Simulation summary

Task: estimate the r2SCAN+rVV10 shifted to the HSE06 gap result for CuClF2 (space group P-1).
Answer: refractive index n for 589 nm light polarised at 26° to the c axis 1.52, refractive index n at 36° from [100] (λ = 589 nm) 1.60 and index of refraction at 21° to the b-axis for a wavelength of 589 nm 1.82

Task: estimate the r2SCAN+U+rVV10 result for trigonal cesium thallium nickel bromide (CsTlNiBr₆) (space group P312, no. 149).
Answer: depth of the other spin channel's band edge below the valence band maximum 0.14 eV and opposite-spin CBM relative to the overall CBM 0.04 eV